Computed values

We ran HSE06 on a two-dimensional crystal of ZrSSe and found that its calculated energy band gap is 1.38 eV.
We ran HSE03 on the LiH (110) surface (space group Fm-3m) (9.8 Å slab) and found that its calculated energy band gap is 3.71 eV.
As measured, WSi2 (hexagonal, P6222) has a band gap of 0.4 eV (film, resistivity vs temperature). We ran MS2 on the (0001) surface of hexagonal WSi2 (space group P6222) (11.0 Å film) and found that its calculated energy band gap is 0.00 eV.
When Na$_{3}$LiC$_{2}$O$_{6}$ (space group Cm) is calculated with HSE06@PBE, the calculated energy band gap is 5.62 eV.
We ran PW91 on the (110) surface of Li2PdIn (space group F-43m) (8.9 Å film) and found that its calculated energy band gap is 0.00 eV.
In the lab, MgWO4 (P2/c) shows a band gap of 4.06 eV (wolframite, direct, optical absorption). We ran HSE06@PBE on wolframite-type MgWO4 (space group P2/c) and found that its calculated energy band gap is 5.08 eV.
We ran HSE06 on trigonal RbLi2H3 (space group P-3m1) (remark: doubtful: the cells may differ in a second way, such as a distortion that only some of them made, so their differences needn't come from the stated change) and found that its calculated energy band gap is 3.51 eV.
When a film with its surfaces parallel to the (110) planes of Ac (about 10 Å thick, with lanthanum in place of the outermost actinium) is calculated with r2SCAN, the calculated energy band gap is 0.00 eV.
When the In$_{2}$Si$_{2}$O$_{7}$ (110) surface (space group C2/m) (15.7 Å slab) is calculated with HSE06@PBE, the calculated energy band gap is 3.90 eV.
We ran optB88-vdW on Hf$_{2}$ZrSTe$_{5}$ (space group Cm) and found that its calculated energy band gap is 0.00 eV.
When TiO (space group P-62m) is calculated with PBE, the calculated energy band gap is 0.00 eV.
Experimentally, SiO2 (phase not stated) has a band gap of 9.0 eV (indirect). When SiO$_{2}$ (space group Pna2$_{1}$) is calculated with PBEsol, the calculated energy band gap is 5.51 eV.
When a two-dimensional crystal of PbZrBr$_{6}$ (space group P312) (3-layer) is calculated with rev-vdW-DF2, the calculated energy band gap is 2.60 eV.
We ran HSE06@PBE on HfNF (space group P-1) and found that its calculated energy band gap is 4.19 eV.
Measurements on bulk MgO (NaCl type, Fm-3m) find a band gap of 8.0 eV. We ran HSE06@PBE on the h-BN-type MgO (11-20) surface (8.8 Å slab) and found that its calculated energy band gap is 4.55 eV.
When Al0.5In0.5N (alloy, wurtzite, P63mc) is measured, the optical gap is 2.56 eV (film, sputtered on sapphire, degenerate n-type 10^20-10^21 cm-3, Burstein-Moss shifted). We ran PBEsol on InAlN$_{2}$ (space group Pmc2$_{1}$) and found that its calculated energy band gap is 1.34 eV.
When LiAgS (space group F-43m) is calculated with LDA, the calculated energy band gap is 0.40 eV.
We ran HSE06@PBE on a sheet of In3GaS4 and found that its calculated energy band gap is 2.79 eV.
We ran r2SCAN on Tl$_{3}$NSeS$_{2}$ (space group Cm) and found that its calculated energy band gap is 0.43 eV.
We ran PBEsol on the ScGaN$_{2}$ (11-20) surface (space group P3m1) (10.2 Å slab) and found that its calculated energy band gap is 1.93 eV.
We ran PBEsol on the Zn$_{4}$S$_{3}$Se (11-20) surface (space group P3m1) (3.8 Å slab) and found that its calculated energy band gap is 2.93 eV.
We ran LDA on the ZrCuSiP (100) surface (space group P4/nmm) (3.6 Å slab) and found that its calculated energy band gap is 0.00 eV.
We ran HSE06+D3(BJ) on In$_{3}$AsP$_{2}$ (space group Cmc2$_{1}$) and found that its calculated energy band gap is 1.20 eV.
We ran RPBE on Ta$_{3}$Nb$_{4}$VC$_{8}$ (space group Cm) and found that its calculated energy band gap is 0.00 eV.